First-principles data

Formula  Space group  System  Method  Remark  Result
Co2GaAl  P4/mmm  +1.6% biaxial strain in the (100) plane  optB88-vdW  -  V/N 12.0 Å^3/atom
Cd2SSe  R3m  (0001) biaxial strain, ε = +1.5%  SevenNet-0+D3(BJ) (machine-learned potential)  -  V/N 27.3 Å^3/atom
WC  P63mc  +3.6% biaxial strain in the (0001) plane, other dimensions held  PBE  -  density of states N(E) averaged over approximately EF ± 0.2 eV 0.509 states/eV per atom; strain energy 64.30 meV per atom; average in-plane stress (σxx + σyy)/2 (tensile > 0) 21.56 GPa
Zr3NbMo2N6  Cm  -1% biaxial strain in the (010) plane  r2SCAN  -  maximum distance from Mo to its first-shell neighbors 2.358 Å; strain component in the direction normal to (010) 0.612 %
HfGeSi4N8  R3m  -1% biaxial strain in the (10-10) plane  PET-OMAD-S (machine-learned potential)  -  strain energy 3.338 meV per atom; average in-plane stress (σxx + σyy)/2 (tensile > 0) -5.767 GPa
AlB2N3  Cmc21  (010) biaxial strain, ε = +0.8%  MACE-MPA-0 (machine-learned potential)  -  strain energy 1.649 meV per atom; average in-plane stress (σxx + σyy)/2 (tensile > 0) 4.448 GPa
In3Al3N5P  P3m1  -  HSE06  -  calculated energy band gap 0.00 eV
GaB5N3P3  P3m1  -  r2SCAN  doubtful: it includes the strain energy of another functional's geometry  ΔHf -0.29 eV atom⁻¹
Y6InBN8  C2/m  -  LDA  -  density 5.611 g/cc; average distance from each atom to its closest neighbor 2.054 Å; lattice parameter a 22.36 Å; b 3.491 Å; cell length c 5.919 Å; conventional-cell β 99.00 degrees
PtNiAl2  Pmn21  (100) biaxial strain, ε = +1%  PBE  -  lattice parameter a 4.106 Å; b 5.271 Å; cell length c 5.257 Å; density 8.985 g/cc; average distance from each atom to its closest neighbor 2.512 Å; smallest first-neighbour distance of platinum 2.547 Å
Li3AgCr2O6  C2/m  -  r2SCAN  -  magnetic moment 0.33 μ_B/atom
SnWO5  Pmn21  -  PBEsol  -  V/N 14.1 Å^3/atom